[r²SCAN] triclinic La6SnO12(20-1) slab (space group P-1), terminated by O over 3 O: local magnetic moment of the topmost O atoms = 0.76 Bohr magnetons
[r²SCAN] triclinic Bi4Ta2O11 (space group P-1): ΔE_f = -2.10 eV atom⁻¹
[r²SCAN] Ru2TiGe (space group Fm-3m), (111) surface, ending in Ru over Ti: work function φ = 4.21 eV
[HSE] AgZnInSe3 (space group Cm), Sr on Ag's site: (+1/0) defect level above the top of the valence band = 0.94 eV, (+1/0) defect level below the bottom of the conduction band = 0.01 eV